Compound & System & Functional & Remark & Result \\
\hline
β-Si3N4(0001) with 6.0 OH and 6.0 NH per nm², carrying the product of O-H* + Ru(EtCp)(dmpd) → O-Ru(EtCp)* + Hdmpd & reaction Ru(EtCp)* + H2 → RuH* + EtCpH, 1.50 nm² cell & optB88-vdW//r2SCAN+rVV10 & not checked against measurements; a lower path may exist; includes a rearrangement of the surface; the reference surface relaxed to a lower form; the slab has a lower form & activation barrier from the adsorbed state 1.44 eV \\
amorphous HfO₂ with no terminating surface groups & reaction [C6H5N]H* + Ru(EtCp)2 → [C6H5N]Ru(EtCp)* + EtCpH (Ru(EtCp)2 = bis(ethylcyclopentadienyl)ruthenium) at a full inhibitor layer of aniline (bound by aniline → C6H6N* + H*; 1.7 per nm²), 1.19 nm² cell & r2SCAN+rVV10 & not checked against measurements; crowded by its periodic images; one patch of a glass that a learned potential made & activation barrier from the adsorbed state 3.36 eV \\
bare TiN(100) & reaction [C5H7O2]* + RuCpEt(CO)2 → [C5H7O2]Ru(C5H5)Et(CO)* + CO (RuCpEt(CO)2 = dicarbonyl(cyclopentadienyl)(ethyl)ruthenium) at a full inhibitor layer of acetylacetone (enol) (bound by Hacac → C5H7O2* + ½ H2; 3.4 per nm²), less one molecule per cell,, 1.78 nm² cell & r2SCAN+rVV10 & not checked against measurements; from a constrained structure, not a true saddle; its electronic state is in doubt; other bonds change too & activation barrier from the adsorbed state 3.30 eV \\
amorphous Al2O3 with 7.2 OH per nm², carrying the product of O-H* + CoCp2 → O-Co(C5H5)* + CpH & reaction Co(C5H5)* + H2 → CoH(C5H5)* + H* (with that H on an atom that held the fragment), 1.11 nm² cell & ωB97M-V//r2SCAN+rVV10 & not checked against measurements; includes a rearrangement of the surface; one patch of a glass that a learned potential made; the precursor's own reaction is doubtful; the reference surface isn't in its lowest form; the slab has a lower form & activation barrier from the adsorbed state 0.37 eV \\
bare Ru(0001) & reaction Co(CO)3(NO) → Co(CO)2(NO)* + CO*, 1.01 nm² cell & rev-vdW-DF2//r2SCAN+rVV10 & r2SCAN+rVV10 missed its lab check on barriers; the saddle may be that of another motion & activation barrier from the adsorbed state 0.17 eV; ETS relative to the separated reactants -3.36 eV \\
methylated a-SiO₂ representing SiOCH, with surface densities of 2.8 nm⁻² for Si-CH₃ and 1.4 nm⁻² for OH & reaction O-H* + Si(NCO)4 → O-Si(NCO)3* + HNCO, 1.45 nm² cell & r2SCAN+rVV10 & this method missed its lab check on barriers; one patch of a glass that a learned potential made; the slab may have a lower form & activation barrier from the adsorbed state 1.47 eV; ETS relative to the separated reactants 0.54 eV \\
amorphous MoO3 with 4.1 OH per nm² (a model of molybdenum's native oxide), carrying the product of O-H* + Mo(NtBu)2(NMe2)2 → O-Mo(NtBu)2(NMe2)* + HNMe2 & reaction Mo(NtBu)2(NMe2)* + H2 → MoH(NtBu)(NHtBu)(NMe2)*, 1.46 nm² cell & optB88-vdW//r2SCAN+rVV10 & not checked against measurements; from a constrained structure, not a true saddle; one patch of a glass that a learned potential made & activation barrier from the adsorbed state 1.31 eV; ETS relative to the separated reactants 1.17 eV \\
bare cubic TaN(100), distorted & reaction Ru(dmbd)(CO)3 → C9H9O3Ru* + H* (by C-H scission, with the H going to the surface's N; Ru(dmbd)(CO)3 = tricarbonyl(2,3-dimethylbutadiene)ruthenium), 1.54 nm² cell & r2SCAN+rVV10 & this method missed its lab check on barriers; a structure isn't fully relaxed; includes a rearrangement of the surface; its electronic state is in doubt; the adsorbed molecule has a nearly broken bond; the ideal slab's distortion is peculiar to this cell & activation barrier from the adsorbed state 1.94 eV \\
clean copper (111) surface & reaction MoO2(acac)2 → C10H13MoO6* + H* (by C-H scission; MoO2(acac)2 = bis(acetylacetonato)dioxomolybdenum), 1.48 nm² cell & rev-vdW-DF2//r2SCAN+rVV10 & r2SCAN+rVV10 missed its lab check on barriers; from a constrained structure, not a true saddle & activation barrier from the adsorbed state 0.93 eV; ETS relative to the separated reactants -0.44 eV \\
(2×1)-O/W(110) with 1/2 ML of O at 3-fold sites & reaction C3H9Si* → CH3* + C2H6Si* at a full inhibitor layer of (dimethylamino)trimethylsilane (bound by SiMe3(NMe2) → SiC3H9* + C2H6N*; 1.2 per nm²), 1.70 nm² cell & rev-vdW-DF2//r2SCAN+rVV10 & r2SCAN+rVV10 missed its lab check on layers' densities and losses & energy barrier to reaction 1.78 eV \\
non-crystalline RuO₂ skin on Ru(0001) carrying 3.8 OH groups per nm² (native oxide of ruthenium, modelled) & reaction O-H* + CoCp2 → O-Co(C5H5)* + CpH (CoCp2 = bis(cyclopentadienyl)cobalt), 1.57 nm² cell & optB88-vdW//r2SCAN+rVV10 & r2SCAN+rVV10 missed its lab check on barriers; crowded by its periodic images; its electronic state is in doubt; one patch of a glass that a learned potential made; the adsorbed molecule is an ion & activation barrier from the adsorbed state 2.05 eV \\